Computed values

Calculations on ZnEt2 adsorbed on bare amorphous InGaZnO4 (coverage 0.86 per nm², intact) with RPBE-D3//r2SCAN+rVV10 (remark: not checked against measurements; one small patch, and a learned potential made the glass; at best metastable, as a reacted form is lower in r2SCAN+rVV10) yield an adsorption energy (negative if bound) of -1.34 eV.